Calculated properties

formula & symmetry & method & remark & mean electron mass [m_e] \\
\hline
HfSiS4 & I4_1/amd, tetragonal & r2SCAN & - & 0.37 \\
Zn4SnSiO8 & F-43m & optB86b-vdW & - & 0.24 \\
Ca3Sn2PbSe6 & C2/m & r2SCAN & doubtful: the gap is so narrow that the bands may be inverted & 0.08 \\
GeBi4STe6 & P-3m1, trigonal & r2SCAN+rVV10 & - & 0.26 \\
BaSr4O5 & C2/m, monoclinic & r2SCAN+D4 & doubtful & 0.53 \\
Rb2NbSeBr5 & I4mm, tetragonal & r2SCAN+D3(BJ)-ATM & doubtful & 1.38 \\
ZnAlPSe & R3m, rhombohedral & LDA & - & 0.13 \\
CsKPdH2 & I4mm, tetragonal & mBJ & - & 0.49 \\